Computed values

Compound, System, Theory, Remark, Result
"monoclinic (P21/c) HfO2 with Al on 12.5% of the cation sites, Ce on 6.25% of the cation sites and compensating vacancies on 3.12% of the O sites", "stress-free, one quasi-random Hf26Al4Ce2O62 cell", HSE06 on r2SCAN+rVV10 geometries, not checked against measurements, calculated VBM–CBM gap (counting any defect levels) 3.58 eV
the gas-phase dissociative electron attachment e⁻ + SiMe2(NEtMe) → SiMe2 + NEtMe⁻, -, PBE0-D3(BJ)//ωB97X-D3(BJ), not checked against measurements, thermodynamic threshold (T = 0 K) 2.45 eV
"freestanding ZrO₂ membrane with (100) faces and 2 cation layers, derived from the centrosymmetric Pbcn polymorph", "indices in the a, b, c = 5.0, 5.6, 5.2 Å setting, adsorbate-free", one-shot HSE06 on r2SCAN+rVV10 orbitals and geometries, "not checked against measurements; the Pbcn crystal isn't quite a minimum; the film left that phase as it relaxed, and what it became depends on the search", "surface excess energy per unit area relative to the parent crystal, averaged over both sides 1.100 J/m²; E_rel (reference: bulk monoclinic P21/c) 1107.4 meV per cation"
an adlayer of tmm on Al-terminated RuAl(100), "1.07 nm² cell, tmm: trimethylenemethane", rev-vdW-DF2, -, work function for an areal density of 0.9 adsorbates per nm² 3.59 eV; average Bader charge per adsorbate at a coverage of 0.9 nm⁻² -1.56 e; work function for an areal density of 1.9 adsorbates per nm² 3.76 eV; average Bader charge per adsorbate at a coverage of 1.9 nm⁻² -1.55 e; work function for an areal density of 2.8 adsorbates per nm² 3.92 eV; average Bader charge per adsorbate at a coverage of 2.8 nm⁻² -1.53 e